Calculated properties

r²SCAN run on cubic Co8Mn3Si5 in Pm-3m finished: highest mode slope = 2.8 cm-1/GPa, highest mode Gruneisen parameter = 1.65, least Gruneisen parameter of modes from 50 cm-1 = 1.09, bulk modulus = 237 GPa
r2SCAN+rVV10 run on monoclinic Ca3Sb4Sr2 in P21/c, calculated at 300 K finished: cubic forces at classical thermal displacements percent of harmonic = 20, four phonon percent of heat carrying phonons scattering = 15, tunnelling percent of conductivity = 15
r²SCAN run on tetragonal GeNa2O4Yb in I-42m (remark: without LO-TO splitting) finished: highest zone-center phonon frequency = 685 cm-1
r2SCAN+rVV10 run on triclinic AsIn3Te4Zn in P1 (remark: without LO-TO splitting) finished: highest zone-center phonon frequency = 223 cm-1
r²SCAN run on tetragonal AlGaS4Zn in I-4 finished: nearest neighbours (Al–S) = 2.26 Å, nearest neighbours (Ga–S) = 2.28 Å, nearest neighbours (Zn–S) = 2.34 Å
r²SCAN run on triclinic BiO5PPb in P-1 finished: highest polar longitudinal frequency = 1080 cm-1
r²SCAN run on orthorhombic BaCuSn2 in Cmcm finished: plasma energy = 4.2 eV, root mean square Fermi speed = 0.66 ×10⁶ m/s, states of both spins at Fermi level = 0.42 per eV per atom, electron phonon coupling lambda = 0.47, transport electron phonon coupling = 0.48, phonon energy below which half of the transport coupling lies = 9.0 meV
r2SCAN with spin–orbit coupling run on rhombohedral KTe2Y in R-3m finished: undoped Seebeck coefficient with scattering by density of states (900 K) = 464 μV/K
r²SCAN run on Er4Sb3 in I-43d finished: phonon-limited resistivity at 300 K = 120.0 μΩ cm
HSE run on rhombohedral NaS2Sm in R-3m, holes finished: Seebeck coefficient at 900 K (doping 1e+18 per cm³) = 785 μV/K, Seebeck coefficient at 900 K (doping 1e+19 per cm³) = 586 μV/K, Seebeck coefficient at 900 K (doping 1e+20 per cm³) = 389 μV/K, Seebeck coefficient at 900 K (doping 1e+21 per cm³) = 197 μV/K
r2SCAN with spin–orbit coupling run on orthorhombic AuBaLaO3 in Cmcm, n-type carriers finished: Seebeck coefficient at 900 K (doping 1e+18 per cm³) = -685 μV/K, Seebeck coefficient at 900 K (doping 1e+19 per cm³) = -486 μV/K, Seebeck coefficient at 900 K (doping 1e+20 per cm³) = -288 μV/K, Seebeck coefficient at 900 K (doping 1e+21 per cm³) = -95 μV/K
r2SCAN with spin–orbit coupling run on orthorhombic PSbSr2Zn in Cmc21 (remark: The undoped crystal's own electrons and holes change the coefficient by 10 μV/K or more up to 10¹⁸ per cm³ at 600 K and up to 10¹⁹ at 900 K, and the second set's often at heavier doping and lower temperature too. Those values hang on the gap, and on giving electrons and holes the same relaxation time. r2SCAN usually makes a gap too narrow. HSE06 gives these bands a gap of 0.62 eV) finished: undoped Seebeck coefficient (c, 300 K) = -246 μV/K, undoped Seebeck coefficient (c, 600 K) = -188 μV/K, undoped Seebeck coefficient (c, 900 K) = -169 μV/K
HSE06 with spin–orbit coupling run on orthorhombic Ag2O5Si2 in Pbcn, holes finished: highest power factor over relaxation time (300 K) = 11 ×10¹⁰ W/(m K² s), highest power factor over relaxation time (600 K) = 17 ×10¹⁰ W/(m K² s), highest power factor over relaxation time (900 K) = 17 ×10¹⁰ W/(m K² s)
r2SCAN+rVV10 run on monoclinic BrCdS2Sb in C2/m, calculated at 300 K finished: lattice thermal conductivity within one 100 nm grain (a) = 0.62 W/(m K), lattice thermal conductivity within one 100 nm grain (b) = 1.5 W/(m K), lattice thermal conductivity within one 100 nm grain (c) = 0.57 W/(m K)
r²SCAN run on NaSr2IO6 in P21/c, at 600 K finished: frequency below which heat is carried (50%) = 49 cm-1, frequency below which heat is carried (90%) = 166 cm-1
r²SCAN run on orthorhombic Ge2K2O6Zn in C2221 finished: strongest infrared line = 698 cm-1, strongest infrared line's intensity = 804 km/mol, total infrared intensity = 4921 km/mol, highest polar longitudinal frequency = 870 cm-1
r2SCAN+rVV10 run on trigonal Bi2CaSr2 in P-3m1, calculated at 600 K finished: frequency below which heat is carried (50%) = 29 cm-1, frequency below which heat is carried (90%) = 117 cm-1
HSE06 with spin–orbit coupling run on Ag2TeF6 in P42/mnm, electrons finished: Seebeck coefficient at 300 K (doping 1e+18 per cm³) = -691 μV/K, Seebeck coefficient at 300 K (doping 1e+19 per cm³) = -492 μV/K, Seebeck coefficient at 300 K (doping 1e+20 per cm³) = -295 μV/K, Seebeck coefficient at 300 K (doping 1e+21 per cm³) = -106 μV/K
HSE run on cubic Al12Mo in Im-3, Mo 3d5/2 photoelectron line finished: binding energy from the Fermi level = 225.63 eV
r2SCAN+rVV10 run on orthorhombic Ba2Sb2Sn in Cmc21, calculated at 600 K finished: lattice thermal conductivity (a) = 0.86 W/(m K), lattice thermal conductivity (b) = 0.49 W/(m K), lattice thermal conductivity (c) = 0.49 W/(m K)
r²SCAN run on orthorhombic AlAuSm in Pnma finished: electron phonon coupling lambda = 0.52, three lowest branches share of lambda = 21 %, superconducting temperature without 4f moments = 1.0 K, superconducting temperature anisotropic without 4f moments = 1.1 K, superconducting temperature by McMillan's formula without 4f moments = 1.2 K, superconducting temperature by Allen and Dynes formula without 4f moments = 1.2 K
r2SCAN and r2SCAN+rVV10 run on monoclinic GeNO2 in Pm (remark: signs depend on the cell's orientation) finished: ions' part of the Pockels coefficient (r11) = 0.30 pm/V, ions' part of the Pockels coefficient (r31) = -0.84 pm/V, ions' part of the Pockels coefficient (r33) = 0.64 pm/V, ions' part of the Pockels coefficient (r62) = -0.37 pm/V, ions' part of the Pockels coefficient (r13) = -0.36 pm/V, ions' part of the Pockels coefficient (r21) = -0.02 pm/V
r2SCAN+rVV10 run on monoclinic GeS3Si in P21/c, calculated at 300 K finished: frequency below which heat is carried in 100 nm grains (50%) = 41 cm-1, frequency below which heat is carried in 100 nm grains (90%) = 264 cm-1
r2SCAN with spin–orbit coupling run on tetragonal Ba2O6Sc2Sr in I4/mmm, n-type carriers finished: Seebeck coefficient at 600 K (doping 1e+18 per cm³) = -625 μV/K, Seebeck coefficient at 600 K (doping 1e+19 per cm³) = -427 μV/K, Seebeck coefficient at 600 K (doping 1e+20 per cm³) = -229 μV/K, Seebeck coefficient at 600 K (doping 1e+21 per cm³) = -54 μV/K